Computed values

bare Mo(110) surface, reaction MoCl5 → MoCl4* + Cl* at a full inhibitor layer of 2,2,6,6-tetramethyl-3,5-heptanedione (enol) (bound by Hthd → C11H19O2* + ½ H2; 1.3 per nm²), less one molecule per cell,, 10 Pa gas pressure, 1.54 nm² cell | transition-state theory on optB88-vdW//r2SCAN+rVV10 (remark: not checked against measurements; an upper limit; its electronic state is in doubt; with estimated vibrations) | log10 of the site-normalised net rate (s⁻¹) at 250 °C, parallel reactions not considered 4.1 | log10 of the site-normalised net rate (s⁻¹) at 400 °C, parallel reactions not considered 4.1 | log10 of the site-normalised net rate (s⁻¹) at 550 °C, parallel reactions not considered 4.0
O-Ru(EtCp)* on amorphous TiO2 (4.1 OH nm⁻²) formed from Ru(EtCp)2 and O-H* by EtCpH elimination, reaction Ru(EtCp)* + H2 → RuH(EtCp)* + H* (with that H on an atom that held the fragment), 10 Pa gas pressure, 1.46 nm² cell | transition-state theory on rev-vdW-DF2//r2SCAN+rVV10 (remark: not checked against measurements; includes a rearrangement of the surface; one patch of a glass that a learned potential made; the adsorbed molecule has a nearly broken bond; the product can fall back, so it assumes a further step that takes 1 s) | log10 of the site-normalised net rate (s⁻¹) at 150 °C, parallel reactions not considered -6.3 | log10 of the site-normalised net rate (s⁻¹) at 250 °C, parallel reactions not considered -7.1 | log10 of the site-normalised net rate (s⁻¹) at 350 °C, parallel reactions not considered -7.6 | log10 of the site-normalised net rate (s⁻¹) at 450 °C, parallel reactions not considered -8.1
β-Si3N4(0001) with 6.0 OH and 6.0 NH per nm², reaction C3H9Si* + H2 → C3H10Si + H* at a full inhibitor layer of (dimethylamino)trimethylsilane (bound by SiMe3(NMe2) + H* → SiC3H9* + C2H7N; 2.0 per nm²), 1.50 nm² cell, gas at 10 Pa | transition-state theory on HSE06-D3(BJ)//r2SCAN+rVV10 (remark: r2SCAN+rVV10 missed its lab check on layers' densities and losses; the slab has a lower form) | log10 of the site-normalised net rate (s⁻¹) at 150 °C, parallel reactions not considered -28.9 | log10 of the site-normalised net rate (s⁻¹) at 250 °C, parallel reactions not considered -22.8 | log10 of the site-normalised net rate (s⁻¹) at 350 °C, parallel reactions not considered -18.7 | log10 of the site-normalised net rate (s⁻¹) at 450 °C, parallel reactions not considered -15.7
amorphous SiO2 film surface with an areal OH density of 4.1/nm², reaction O-H* + Ru(chd)(CO)3 → O-Ru(CO)3(chd·H)* (Ru(chd)(CO)3 = tricarbonyl(1,3-cyclohexadiene)ruthenium) at a full inhibitor layer of (dimethylamino)trimethylsilane (bound by SiMe3(NMe2) + H* → SiC3H9* + C2H7N; 2.8 per nm²), less one molecule per cell,, 10 Pa gas pressure, 1.45 nm² cell | transition-state theory on rev-vdW-DF2//r2SCAN+rVV10 (remark: not checked against measurements; one patch of a glass that a learned potential made; the product can fall back, so it assumes a further step that takes 1 s; the slab has a lower form; with estimated vibrations) | log10 of the site-normalised net rate (s⁻¹) at 150 °C, parallel reactions not considered -19.2 | log10 of the site-normalised net rate (s⁻¹) at 250 °C, parallel reactions not considered -18.4 | log10 of the site-normalised net rate (s⁻¹) at 350 °C, parallel reactions not considered -17.9
bare Ru(0001) surface, reaction Mo(MeCp)(CO)2(NO) → Mo(MeCp)(CO)(NO)* + CO* (Mo(MeCp)(CO)2(NO) = dicarbonyl(methylcyclopentadienyl)(nitrosyl)molybdenum), 10 Pa gas pressure, 1.01 nm² cell | transition-state theory on r2SCAN+rVV10 (remark: this method missed its lab check on sticking probabilities; a structure isn't fully relaxed) | log10 of the site-normalised net rate (s⁻¹) at 150 °C, parallel reactions not considered 4.2 | log10 of the site-normalised net rate (s⁻¹) at 250 °C, parallel reactions not considered 4.1 | log10 of the site-normalised net rate (s⁻¹) at 350 °C, parallel reactions not considered 4.1 | log10 of the site-normalised net rate (s⁻¹) at 450 °C, parallel reactions not considered 4.0
amorphous Al2O3 film surface with an areal OH density of 7.2/nm², reaction Ru(tmm)(CO)3 → Ru(tmm)(CO)2* + CO (Ru(tmm)(CO)3 = tricarbonyl(trimethylenemethane)ruthenium) at a full inhibitor layer of bis(dimethylamino)dimethylsilane (bound by SiMe2(NMe2)2 + H* → SiC4H12N* + C2H7N; 1.8 per nm²), less one molecule per cell,, 10 Pa gas pressure, 1.11 nm² cell | transition-state theory on optB88-vdW//r2SCAN+rVV10 (remark: not checked against measurements; an unconfirmed saddle; one patch of a glass that a learned potential made; the slab has a lower form; with estimated vibrations) | log10 of the site-normalised net rate (s⁻¹) at 150 °C, parallel reactions not considered -7.7 | log10 of the site-normalised net rate (s⁻¹) at 250 °C, parallel reactions not considered -6.3 | log10 of the site-normalised net rate (s⁻¹) at 350 °C, parallel reactions not considered -5.3
bare Cu(111), reaction [C5HF6O2]* + Ru(tmm)(CO)3 → [C5HF6O2]Ru(tmm)(CO)2* + CO (Ru(tmm)(CO)3 = tricarbonyl(trimethylenemethane)ruthenium) at a full inhibitor layer of hexafluoroacetylacetone (enol) (bound by Hhfac → C5HO2F6* + ½ H2; 2.7 per nm²), 1.48 nm² cell, gas at 10 Pa | transition-state theory on r2SCAN+rVV10 (remark: not checked against measurements; an unconfirmed saddle; the separated products may be too high; with estimated vibrations) | log10 of the site-normalised net rate (s⁻¹) at 150 °C, parallel reactions not considered -24.4 | log10 of the site-normalised net rate (s⁻¹) at 250 °C, parallel reactions not considered -19.9 | log10 of the site-normalised net rate (s⁻¹) at 350 °C, parallel reactions not considered -16.8
amorphous Ta2O5 film surface with an areal OH density of 4.7/nm², reaction [C6H6N]* + Ru(tmm)(CO)3 → [C6H6N]Ru(tmm)(CO)2* + CO (Ru(tmm)(CO)3 = tricarbonyl(trimethylenemethane)ruthenium) at a full inhibitor layer of aniline (bound by aniline + OH* → C6H6N* + H2O; 3.9 per nm²), less one molecule per cell,, 10 Pa gas pressure, 1.27 nm² cell | transition-state theory on HSE06-D3(BJ)//r2SCAN+rVV10 (remark: not checked against measurements; from a constrained structure, not a true saddle; one patch of a glass that a learned potential made; the slab has a lower form; with estimated vibrations) | log10 of the site-normalised net rate (s⁻¹) at 150 °C, parallel reactions not considered -23.2 | log10 of the site-normalised net rate (s⁻¹) at 250 °C, parallel reactions not considered -19.0 | log10 of the site-normalised net rate (s⁻¹) at 350 °C, parallel reactions not considered -16.2
bare W(110) surface, reaction HfI4 → HfI4* (between the inhibitors) at a full inhibitor layer of bis(dimethylamino)dimethylsilane (bound by SiMe2(NMe2)2 → SiC4H12N* + C2H6N*; 1.3 per nm²), 10 Pa gas pressure, 1.48 nm² cell | transition-state theory on r2SCAN+rVV10 (remark: not checked against measurements; from a constrained structure, not a true saddle; the inhibitors move aside, over an unknown barrier; the top may be a constrained point on the way into the layer; with estimated vibrations) | log10 of the site-normalised net rate (s⁻¹) at 150 °C, parallel reactions not considered -7.0 | log10 of the site-normalised net rate (s⁻¹) at 250 °C, parallel reactions not considered -5.8 | log10 of the site-normalised net rate (s⁻¹) at 350 °C, parallel reactions not considered -5.0
clean (100) surface of TiN, reaction RuCp2 → C10H9Ru* + H* (by C-H scission, with the H going to the surface's N; RuCp2 = bis(cyclopentadienyl)ruthenium) at a full inhibitor layer of pyridine (bound by pyridine → C5H4N* + ½ H2; 4.5 per nm²), less one molecule per cell,, 10 Pa gas pressure, 1.78 nm² cell | transition-state theory on optB88-vdW//r2SCAN+rVV10 (remark: not checked against measurements; a higher saddle may lie on the way; an unconfirmed saddle; other bonds change too; the inhibitors move aside, over an unknown barrier; the product can fall back, so it assumes a further step that takes 1 s; with estimated vibrations) | log10 of the site-normalised net rate (s⁻¹) at 150 °C, parallel reactions not considered -27.2 | log10 of the site-normalised net rate (s⁻¹) at 250 °C, parallel reactions not considered -24.3 | log10 of the site-normalised net rate (s⁻¹) at 350 °C, parallel reactions not considered -22.3
hydroxylated m-ZrO2(-111) with 4.5 bridging OH/nm², reaction MoO2Br2 → MoO2Br* + Br*, 10 Pa gas pressure, 1.33 nm² cell | transition-state theory on ωB97M-V//r2SCAN+rVV10 (remark: r2SCAN+rVV10 missed its lab check on sticking probabilities; an approximate top, which may be no true saddle; an unconfirmed saddle; includes a rearrangement of the surface; the adsorbed molecule has a nearly broken bond; the product can fall back, so it assumes a further step that takes 1 s; with estimated vibrations) | log10 of the site-normalised net rate (s⁻¹) at 150 °C, parallel reactions not considered -1.2 | log10 of the site-normalised net rate (s⁻¹) at 250 °C, parallel reactions not considered -1.1 | log10 of the site-normalised net rate (s⁻¹) at 350 °C, parallel reactions not considered -0.9 | log10 of the site-normalised net rate (s⁻¹) at 450 °C, parallel reactions not considered -0.9
W native oxide, modeled as a-WO3 with 4.1 OH/nm², reaction O-H* + butanal → O-(butanal·H)*, 10 Pa gas pressure, 1.46 nm² cell | transition-state theory on optB88-vdW//r2SCAN+rVV10 (remark: r2SCAN+rVV10 missed its lab check on sticking probabilities; one patch of a glass that a learned potential made; the product can fall back, so it assumes a further step that takes 1 s) | log10 of the site-normalised net rate (s⁻¹) at 150 °C, parallel reactions not considered -7.5 | log10 of the site-normalised net rate (s⁻¹) at 250 °C, parallel reactions not considered -8.7 | log10 of the site-normalised net rate (s⁻¹) at 350 °C, parallel reactions not considered -9.7 | log10 of the site-normalised net rate (s⁻¹) at 450 °C, parallel reactions not considered -10.4
Cu2O(100) with 5.6 bridging OH per nm² (a model of copper's native oxide), carrying the product of O-H* + RuO4 → O-RuO3(OH)*, reaction RuO3(OH)* + H2 → RuHO2(OH)2*, 1.43 nm² cell, gas at 10 Pa | transition-state theory on r2SCAN+rVV10 (remark: not checked against measurements; a spin crossing wasn't calculated; its electronic state is in doubt; the precursor's own reaction is doubtful; the product can fall back, so it assumes a further step that takes 1 s; with estimated vibrations) | log10 of the site-normalised net rate (s⁻¹) at 150 °C, parallel reactions not considered -12.2 | log10 of the site-normalised net rate (s⁻¹) at 250 °C, parallel reactions not considered -9.5 | log10 of the site-normalised net rate (s⁻¹) at 350 °C, parallel reactions not considered -9.1 | log10 of the site-normalised net rate (s⁻¹) at 450 °C, parallel reactions not considered -9.1
amorphous HfO2 with 6.7 OH per nm², reaction [C2H3O2]* + HfCp2Me2 → Me* + [C2H3O2]Hf(C5H5)2Me* (HfCp2Me2 = bis(cyclopentadienyl)dimethylhafnium) at a full inhibitor layer of acetic acid (bound by AcOH + OH* → C2H3O2* + H2O; 6.7 per nm²), 1.19 nm² cell, gas at 10 Pa | transition-state theory on optB88-vdW//r2SCAN+rVV10 (remark: not checked against measurements; from a constrained structure, not a true saddle; one patch of a glass that a learned potential made; the product can fall back, so it assumes a further step that takes 1 s; with estimated vibrations) | log10 of the site-normalised net rate (s⁻¹) at 150 °C, parallel reactions not considered -24.7 | log10 of the site-normalised net rate (s⁻¹) at 250 °C, parallel reactions not considered -23.0 | log10 of the site-normalised net rate (s⁻¹) at 350 °C, parallel reactions not considered -21.8
bare C54-TiSi2(001), reaction Hf(NMe2)4 → Hf(NMe2)3* + NMe2* (Hf(NMe2)4 = tetrakis(dimethylamido)hafnium) at a full inhibitor layer of butanethiol (bound by BuSH → C4H9S* + H*; 5.1 per nm²), 1.57 nm² cell, gas at 10 Pa | transition-state theory on r2SCAN+rVV10 (remark: not checked against measurements; a surface atom is drawn up, over an unknown barrier; from a constrained structure, not a true saddle; includes a rearrangement of the surface; other bonds change too; the final products' energy is unknown; the inhibitors move aside, over an unknown barrier; the slab has a lower form; with estimated vibrations) | log10 of the site-normalised net rate (s⁻¹) at 150 °C, parallel reactions not considered -45.1 | log10 of the site-normalised net rate (s⁻¹) at 250 °C, parallel reactions not considered -37.9 | log10 of the site-normalised net rate (s⁻¹) at 350 °C, parallel reactions not considered -32.9
Si(100) (2×1) reconstructed surface with every dimer atom capped by one H, reaction Ru(C6H6)(chd) → Ru(C6H6)* + chd (Ru(C6H6)(chd) = (benzene)(1,3-cyclohexadiene)ruthenium), 10 Pa gas pressure, 1.18 nm² cell | transition-state theory on rev-vdW-DF2//r2SCAN+rVV10 (remark: this method missed its lab check on sticking probabilities; a lower path may exist; from a constrained structure, not a true saddle; the adsorbed product is no minimum; the products lie above the transition state; with estimated vibrations) | log10 of the site-normalised net rate (s⁻¹) at 150 °C, parallel reactions not considered -13.3 | log10 of the site-normalised net rate (s⁻¹) at 250 °C, parallel reactions not considered -10.9 | log10 of the site-normalised net rate (s⁻¹) at 350 °C, parallel reactions not considered -9.2 | log10 of the site-normalised net rate (s⁻¹) at 450 °C, parallel reactions not considered -8.0
AlN(0001) with every outermost Al atom capped, 75% by NH2 and 25% by NH3, reaction N-H* + Mo(NtBu)2(NMe2)2 → N-Mo(NtBu)(NHtBu)(NMe2)2* (Mo(NtBu)2(NMe2)2 = bis(tert-butylimido)bis(dimethylamido)molybdenum), 10 Pa gas pressure, 1.00 nm² cell | transition-state theory on HSE06-D3(BJ)//r2SCAN+rVV10 (remark: r2SCAN+rVV10 missed its lab check on sticking probabilities; a lower path may exist; crowded by its periodic images; the polar slab has an unscreened field; the product can fall back, so it assumes a further step that takes 1 s; the saddle may be that of another motion; with estimated vibrations) | log10 of the site-normalised net rate (s⁻¹) at 150 °C, parallel reactions not considered -28.7 | log10 of the site-normalised net rate (s⁻¹) at 250 °C, parallel reactions not considered -26.9 | log10 of the site-normalised net rate (s⁻¹) at 350 °C, parallel reactions not considered -25.7 | log10 of the site-normalised net rate (s⁻¹) at 450 °C, parallel reactions not considered -24.7
wurtzite CoO(0001) with 5.7 bridging OH per nm² (a model of cobalt's native oxide), reaction HfCl4 → HfCl3* + Cl* at a full inhibitor layer of aniline (bound by aniline + OH* → C6H6N* + H2O; 3.6 per nm²), 1.40 nm² cell, gas at 10 Pa | transition-state theory on HSE06-D3(BJ)//r2SCAN+rVV10 (remark: not checked against measurements; from a constrained structure, not a true saddle; other bonds change too; the constraint may raise the top; with estimated vibrations) | log10 of the site-normalised net rate (s⁻¹) at 150 °C, parallel reactions not considered 4.2 | log10 of the site-normalised net rate (s⁻¹) at 250 °C, parallel reactions not considered 4.1 | log10 of the site-normalised net rate (s⁻¹) at 350 °C, parallel reactions not considered 4.1